Compound  Symmetry  Case  Theory  Remark  Result
the gas-phase dissociative ionization e⁻ + BOF → BO⁺ + F + 2 e⁻  -  -  B2GP-PLYP-D3(BJ)//ωB97X-D3(BJ)  not checked against measurements  thermochemical threshold energy at 0 K 19.91 eV
ZrO$_{2}$ in the tetragonal P42/nmc structure with Y replacing 6.25% of the cations, charge-balanced by vacancies on 1.56% of the O sites  -  film constrained in plane to the (111) net of the polar phase, biaxially strained by -3%, own lowest-energy orientation, alloy modeled by one Zr$_{30}$Y$_{2}$O$_{63}$ SQS  r2SCAN  not checked against measurements; the tetragonal cell is distorted, and is tetragonal only on average  mean optical permittivity 4.84
outward oxygen transport at the (111)-oriented rhodium surface  -  O_sub → O_ads between lowest-energy sites, starting depth ≤ 2.15 Å, weakest-bound of 6 adatoms per cell (10.6 nm⁻²), the rest coadsorbed  r2SCAN+rVV10 on rescaled rev-vdW-DF2 geometries  not checked against measurements; the slab may have a lower magnetic state; the saddle leads to a state with a displaced host atom  overall barrier (without zero-point energy) 0.53 eV
isolated He⁰–La⁰ atom pair  -  lowest electronic state found, relative to the separated-atom limit  scalar-relativistic MP2  not checked against measurements  interaction energy (1.4 Å apart) 7.297 eV; interaction energy (1.5 Å apart) 5.105 eV; interaction energy (1.6 Å apart) 3.536 eV; interaction energy (1.8 Å apart) 1.718 eV; interaction energy (2 Å apart) 0.911 eV; interaction energy (2.2 Å apart) 0.572 eV
Ir(CH$_{2}$CHCH) on the Al/Ir-terminated (110) surface of IrAl  -  -  r2SCAN+rVV10//rev-vdW-DF2  the same calculation in rev-vdW-DF2 missed its lab check  formation energy (against Ir(s), CH4(g) and H2(g)) 3.84 eV
thermal ALD of TaSi2 on Si-terminated TaSi2(10-12) from TaI5, then SiCl4, then H2  -  doses: 10 Pa for 2 s then 100 Pa for 10 s then 100 Pa for 10 s, with 5 s purges  a mean-field microkinetic model on RPBE//rev-vdW-DF2 (worse than guessing on published processes)  this model missed its lab check; growth from the precursor alone may be false; no growth of TaSi2; that may be false, as this functional puts deposition too far uphill  net Si growth per cycle (200 °C) -0.0051 atoms/nm²; net Ta growth per cycle (200 °C) 0.00 atoms/nm²
an extra Zn atom in amorphous SiOₓ with x = 1.5  -  charge 0, mean over cells' lowest sites  r2SCAN+rVV10 on r2SCAN geometries  not checked against measurements; the glass is a bond-switching model  solution energy (against bulk Zn) 1.31 eV; solution energy (against a free Zn atom) -0.38 eV
Si0.5Ge0.5(100)-(2×1), with one F on each dimer atom  -  etch step F2(g) → F (on its neighbour Si and a further Si) + F (on its neighbour Si), with the surface's Si-Si parted (the first reaction of F2 near the Ge-Si dimer bond of (*Si)2(*SiF)GeF), at a site where one Ge atom starts bonded to F at 1.74, Si at 2.40, Si at 2.41, Si at 2.46 Å, 1.22 nm² cell  transition-state theory on rev-vdW-DF2//r2SCAN+rVV10  r2SCAN+rVV10 missed its lab check on barriers; another bond may react more easily; one random arrangement of the alloy; the saddle may be that of another motion  log10 of the rate of crossing the barrier in s⁻¹ (from the gas at 1 Torr, per free site, 25 °C) 4.3; log10 of the rate of crossing the barrier in s⁻¹ (from the gas at 1 Torr, per free site, 250 °C) 3.9; log10 of the rate of crossing the barrier in s⁻¹ (from the gas at 1 Torr, per free site, 600 °C) 3.9
H-covered Si(001)-2×1  -  reaction Si2H6(g) + H* → Si2H5* + H2(g) (exchange with a surface group; the molecule's Si atom gives one of its own H atoms to the leaving group, and takes the surface's) at a surface Si atom, 2.36 nm² cell  r2SCAN+rVV10  -  length of the new Si-Si bond in the product 2.35 Å; length of the new Si-H bond in the product 1.49 Å
the aqueous cleavage of the Si-N bond of Si(NH2)3-NH2 (a cluster model of silicon nitride) by HF with H3O⁺  -  3 further explicit waters, etchant at 1 mol/L, its parts already together, associative path  ωB97M-V/SMD//B3LYP-D4  this method missed its lab check; ωB97M-V's Si-N barriers are far below those from measured etch rates  gas-phase electronic part of the Gibbs energy barrier at 25 °C -4.3 kJ/mol; continuum solvation part of the Gibbs energy barrier at 25 °C 37.6 kJ/mol; zero-point part of the Gibbs energy barrier at 25 °C -2.4 kJ/mol; thermal enthalpy part of the Gibbs energy barrier at 25 °C 1.4 kJ/mol; entropic (-TΔS) part of the Gibbs energy barrier at 25 °C -3.3 kJ/mol
diffusion of carbon along the Σ5 (310)[001] symmetrical tilt grain boundary in body-centered cubic molybdenum  -  -  r2SCAN  this method missed its lab check  migration barrier of the interstitial C (along [001]) 1.70 eV; migration barrier of the interstitial C (along [1-30]) 1.70 eV
loss of one Cl atom from adsorbed Al(CH$_{3}$)Cl$_{2}$ to the Ni(111) surface, leaving Al(CH$_{3}$)Cl* and Cl*  -  -  RPBE//rev-vdW-DF2  -  energy of the transition state relative to the gas-phase reactant -0.50 eV
a free-standing (100) film of 8 cation layers cut from cubic (fluorite, Fm-3m) CeO2  -  bare  PBEsol on r2SCAN+rVV10 geometries  not checked against measurements  surface energy (mean of both faces) 1.64 J/m2; energy relative to the bulk cubic (fluorite, Fm-3m) phase 377.6 meV per cation; magnitude of the difference between its faces' vacuum levels 0.00 eV
dissociative electron ionisation of an isolated Nb(O)H2 molecule giving neutral NbH2, O⁺ and 2 outgoing electrons  -  -  ωB97M-V//ωB97X-D3(BJ)  not checked against measurements  thermochemical threshold energy at 0 K 21.44 eV
amorphous In-Ga-Zn oxide (In:Ga:Zn = 1:3:6)  -  O atom (bonded to 2 In and 1 Ga at 1.88 to 2.21 Å), defect-free, quenched sample 2  r2SCAN with semicore states  such values missed their lab check; a learned potential made the glass; the sign means little, as η is near 1  quadrupole coupling C_Q of ¹⁷O 1.99 MHz
surface reaction TiCl$_{2}$(a) → TiCl(a) + Cl(a) on the Si termination of TiSi(210) (unit cell axes b < c < a)  -  -  RPBE//rev-vdW-DF2  -  activation barrier from the adsorbed reactant 1.04 eV
Ti(NH$_{2}$)I$_{3}$(a) → Ti(NH)I$_{3}$(a) + H(a) on TiN(100)-N/Ti  -  -  rev-vdW-DF2  this method puts whole depositions too far uphill  reaction energy (each species adsorbed separately) 0.73 eV
monoclinic hafnium oxide  P2$_{1}$/c, monoclinic  Na$_{\mathrm{Hf}}$, μ$_{tot}$(q = 0) = 1 μB, μ$_{tot}$(q = -1) = 0 μB, q = -1 in a metastable atomic configuration  DD-r2SCAN  -  transition level above valence band (0/-1) 1.98 eV; transition level below conduction band (0/-1) 4.60 eV
antipolar orthorhombic (Pbca) ZrO2 with Al on 12.5% of the cation sites, Ti on 6.25% of the cation sites and compensating vacancies on 3.12% of the O sites  -  stress-free, one quasi-random Zr26Al4Ti2O62 cell  r2SCAN+rVV10  not checked against measurements  energy relative to the polar Pca21 phase 16.7 meV per formula unit
amorphous Ga-Zn-O with Ga:Zn = 1:2  -  Zn atom (bonded to 4 O at 1.94 to 1.99 Å), quenched, defect-free, sample ID 1  HSE06 on r2SCAN geometries  such values missed their lab check; a learned potential made the glass  quadrupole coupling C_Q of ⁶⁷Zn -12.9 MHz
the gas-phase dissociative ionization e⁻ + tBuBr → CH3CBrCH3⁺ + CH3 + 2 e⁻  -  parent molecule: tert-butyl bromide  B2GP-PLYP-D3(BJ)//ωB97X-D3(BJ)  this method's mean absolute error is over its lab check's limit  thermochemical threshold energy at 0 K 10.79 eV
aqueous species BiCl(OH)(H2O)4⁺  -  pentagonal pyramidal, singlet  B3LYP-D4/C-PCM with 12 explicit outer waters  -  mean bond length from Bi to Cl 2.847 Å; mean bond length from Bi to hydroxide 2.119 Å; mean bond length from Bi to water 2.543 Å; number of hydrogen bonds donated to the outer waters 8; number of hydrogen bonds accepted from the outer waters 7
unsupported 5-cation-layer ZrO$_{2}$ ($\bar{1}$11) slab cleaved from the monoclinic P21/c phase  -  H$_{2}$O adsorbed on both faces, 6 per 44 Å² on each  one-shot HSE06 on r2SCAN+rVV10 orbitals and geometries  not checked against measurements  energy relative to the bulk monoclinic (P21/c) phase and free H2O at 0 K -178.3 meV per cation
2×1-reconstructed Si(001), otherwise H-terminated  -  reaction Si2H6(g) → SiH3* + SiH3* (dissociative adsorption; SiH3 goes to the P atom and SiH3 to the Si atom) at the two atoms of one dimer (bare Si and bare P), 2.36 nm² supercell  transition-state theory on r2SCAN+rVV10  this method missed its lab check on barriers  log10 of the rate constant of crossing the barrier in s⁻¹ (from the adsorbed state, 800 °C) 10.3; log10 of the rate constant of crossing the barrier in s⁻¹ (from the adsorbed state, 1000 °C) 10.7
the gas-phase reaction CdEt2 → CdHEt + C2H4  -  -  ωB97M-V//PBE0-D3(BJ)  not checked against measurements  activation enthalpy at 298 K (one step) 207.6 kJ/mol; Gibbs energy of activation at 298 K and 1 bar (one step) 210 kJ/mol; Gibbs energy of activation at 500 K and 1 bar (one step) 211 kJ/mol; Gibbs energy of activation at 700 K and 1 bar (one step) 212 kJ/mol
Ir(211) surface reaction C$_{6}$H$_{6}$* + O* → c-CCHCHCHCHCH* + OH*  -  -  rev-vdW-DF2  -  C-H distance in the transition state (breaking bond) 1.48 Å; H-O distance in the transition state (forming bond) 1.30 Å; magnitude of the transition state's imaginary frequency (rigid slab) 1776 cm-1; net Bader charge on the adsorbate in the transition state -0.83 e; zero-point correction to the forward barrier -0.21 eV
Gd-substituted Al$_{0.83}$Sc$_{0.17}$N in the zinc blende structure, with a Gd cation site fraction of 16.7%  -  fully relaxed, single Al$_{32}$Sc$_{8}$Gd$_{8}$N$_{48}$ SQS  HSE06 on r2SCAN+rVV10 geometries  not checked against measurements; 4f levels left out  highest filled level relative to the wurtzite phase's (aligned at the anions) -0.06 eV; lowest empty level relative to the wurtzite phase's (aligned at the anions) -0.39 eV
hexagonal titanium diboride  -  -  rev-vdW-DF2  not checked against measurements  harmonic free energy of formation at 200 °C -1.067 eV/atom; harmonic free energy of formation at 300 °C -1.063 eV/atom; harmonic free energy of formation at 400 °C -1.058 eV/atom
rocksalt-structured MgO/CaO superlattice with (001) interfaces  -  repeated bilayers of 3 and 1 cation planes, free of stress, P4/mmm symmetry, pseudocubic axes chosen so that a ≤ b  LDA  the same calculation in r2SCAN+rVV10 missed its lab check  soft-mode frequency along a 261 cm-1; soft-mode frequency along b 261 cm-1; soft-mode frequency along c 206 cm-1; soft-mode share of the ionic permittivity along a 0.90; soft-mode share of the ionic permittivity along b 0.90; soft-mode share of the ionic permittivity along c 0.60
Hf$_{0.5}$Zr$_{0.5}$O$_{2}$ in the tetragonal P42/nmc structure with Dy replacing 18.8% of the cations, charge-balanced by vacancies on 4.69% of the O sites  -  fully relaxed, single Hf$_{13}$Zr$_{13}$Dy$_{6}$O$_{61}$ SQS  r2SCAN+rVV10  the tetragonal cell is distorted, and is tetragonal only on average; nearer to cubic than to tetragonal  effective coordination number of Dy 7.3; mean bond length of Dy 2.333 Å; effective coordination number of Hf 6.8; mean bond length of Hf 2.136 Å; effective coordination number of Zr 6.8; mean bond length of Zr 2.156 Å
Ru_i in amorphous Si$_{4}$O$_{5}$N$_{2}$  -  q = 0, ensemble mean over amorphous models, lowest-energy site in each  r2SCAN  not checked against measurements; a learned potential made the glass  solution energy (against bulk Ru) 2.90 eV; solution energy (against a free Ru atom) -3.37 eV
monoclinic IGZO  P2/m, monoclinic  Va$_{\mathrm{In}}$-H$_{\mathrm{i}}$ complex, Ga and Zn ordered in rows, charge -2, Cs symmetry, local vibrational mode: the highest of 3, mainly a stretch of O-H  HSE06 at r2SCAN's lattice  -  harmonic wavenumber 3681 cm-1